Compound; Case; Theory; Remark; Energy to desorb the etch product [eV]
6-fold site of α-AlF3(01-12); reaction Al(py)* + 3 F* → Al vacancy + AlF3(py)(g) (py = pyridine) at a top Al atom (originally bonded to 6 F), periodic surface cell, 1.92 nm² in area; RPBE//r²SCAN+rVV10; "not checked against measurements; a state may be metastable"; 2.62